| Formula | Space group | System | Functional | Median free path of the heat carriers [nm] | κ-weighted median phonon speed [km s⁻¹] | Median phonon lifetime (heat-carrying modes) [ps] |
|---|---|---|---|---|---|---|
| magnesium sulfide | R3m, rhombohedral | at 300 K | r2SCAN meta-GGA | 63 | 3.2 | 17 |
| lanthanum fluorosulfide | P63/mmc, hexagonal | at 600 K | r2SCAN meta-GGA | 4.9 | 2.6 | 2.0 |